Simulation summary

optB88-vdW gives As incorporated on the Se sublattice (AsSe) (next to 1 Mo and 2 Nb) in Mo3NbS6Se2 (#6) (1 out of 4) (remark: doubtful: it includes the strain energy of another functional's geometry) a substitution energy of 1.6 eV. SevenNet-0 (machine-learned potential) gives Au incorporated on the Hg sublattice (AuHg) in HgCdOSe (#29) (1 out of 8) a substitution energy of 0.3 eV. DFT-PBEsol predicts that Hf incorporated on the La sublattice (HfLa) (next to 2 S, 1 Sn and 3 Te) in Sn2La6Te3S (#2) (1 out of 18) has a substitution energy of 2.8 eV. PET-OMat-S (machine-learned potential) gives C incorporated on the N sublattice (CN) (site 3 of 7) in Al3Ga3ScN7 (#8) (1 out of 21) a substitution energy of 4.0 eV. DFT-r2SCAN predicts that In incorporated on the Cd sublattice (InCd) in CdBeGe2As4 (#82) (1 out of 5) has a substitution energy of 0.3 eV. SCAN gives Sb incorporated on the Si sublattice (SbSi) in Hf5Si3 (#193) (1 out of 12) (remark: doubtful: it includes the strain energy of another functional's geometry) a substitution energy of 0.8 eV. r2SCAN+D3(BJ)-ATM predicts that Cu incorporated on the Cd sublattice (CuCd) in ZnCdMg2S4 (#121) (1 out of 4) has a substitution energy of 1.9 eV. DFT (LDA) gives Au substituting for Mg in MgGeAs2 (I-42d) (1 in 8) (remark: doubtful: it includes the strain energy of another functional's geometry) a substitution energy of 1.6 eV. SevenNet-0 (machine-learned potential) predicts that Cr incorporated on the Nb sublattice (CrNb) in A15 triniobium tin (#223) (1 out of 24) has a substitution energy of 0.6 eV. MACE-MPA-0 (machine-learned potential) predicts that N incorporated on the P sublattice (NP) (next to 4 Ga) in ordered In0.25Ga0.75P (#38) (1 out of 16) has a substitution energy of 1.4 eV. SG4 gives Al incorporated on the Ga sublattice (AlGa) in GaAgMg2Te4 (#121) (1 out of 4) a substitution energy of -0.3 eV. OFR2 predicts that Au substituting for Cu (site 4 of 4) in Mo3Cu4Al4 (Cm) (1 in 12) (remark: doubtful: it includes the strain energy of another functional's geometry) has a substitution energy of 0.1 eV. DFT-r2SCAN gives Co substituting for Ir in Ti6IrPd (Pm-3) (1 in 4) a substitution energy of 2.2 eV. SCAN predicts that Br incorporated on the Se sublattice (BrSe) (site 1 of 3) in ordered MoSe0.75Te1.25 (#6) (1 out of 6) (remark: doubtful: it includes the strain energy of another functional's geometry) has a substitution energy of 1.0 eV. PET-OMat-S (machine-learned potential) predicts that In incorporated on the Al sublattice (InAl) (9-fold site) in Al3Ru (#136) (1 out of 24) has a substitution energy of 0.8 eV. PET-OMat-S+D3(BJ) (machine-learned potential) predicts that Br incorporated on the S sublattice (BrS) (site 2 of 3) in ordered ZrS1.5Te0.5 (#12) (1 out of 18) has a substitution energy of -0.1 eV.